DFT results

Mg2MnGa3 [Cmcm] by r²SCAN → states at the Fermi level 0.32 per eV per atom
Cu2MnCr3O8 [R-3m] by r²SCAN+U → states at the Fermi level 0.17 per eV per atom
LaYCo2Ge2C [Cm] by r²SCAN → states at the Fermi level 0.47 per eV per atom
Cs4NaCe3Se8 [R-3m] by r²SCAN+rVV10 → states at the Fermi level 0.93 per eV per atom
MgMo2Ir3 [P4/mmm] by r²SCAN → states at the Fermi level 0.59 per eV per atom
RbCu2CrS4 [Ama2] by r²SCAN → states at the Fermi level 0.31 per eV per atom
SrCaGe2 [Pmc21] by r²SCAN → states at the Fermi level 0.32 per eV per atom
Nb2MoSe6 [C2/m] by r²SCAN+rVV10 → states at the Fermi level 0.30 per eV per atom